| formula | space group | method | remark | result |
|---|---|---|---|---|
| Sc₃FeAl₃Sn₂ | No. 189 | r2SCAN | metallic, and in good metals electrons carry most of the heat | bulk modulus divided by modulus of rigidity 1.40; longitudinal acoustic velocity 5.83 km/s; shear wave velocity 3.52 km/s; average sound speed v_avg 3.89 km/s; Debye temperature θD 433 K; minimum lattice thermal conductivity 1.0 W/(m K) |
| TlAgBiCl6 | C2 | r2SCAN+rVV10 shifted to the HSE06 gap | - | calculated onset energy in excess of the band gap Eg 0.02 eV; lowest photon energy with direct absorption coefficient α_dir ≥ 10 μm⁻¹ 0.90 eV; 589 nm absorption coefficient due to k-conserving transitions 1.4 per μm; ideal solar cell efficiency η (thickness L = 0.5 μm, direct absorption) 26.9 % |